Computed values

PET-OMat-S (machine-learned potential) predicts that tetragonal WRhPtNi (No. 119) has an elastic tensor component C44 of 139.6 GPa, an isotropic Poisson ratio (VRH) of 0.311, a speed of sound (longitudinal, polycrystalline) of 5.092 km/s, an aggregate shear-wave velocity VS of 2.668 km/s and a Debye temperature from elastic constants of 368.7 K.